## V at the Σ3 (111)[1-10] symmetric tilt grain boundary in bcc Mo, substituting for Mo 2.9 Å from the boundary plane, one solute atom per 0.69 nm²
r2SCAN results
remark: this method missed its lab check
segregation energy ΔE_seg from a bulk Mo substitutional site (negative if bound): 0.16 eV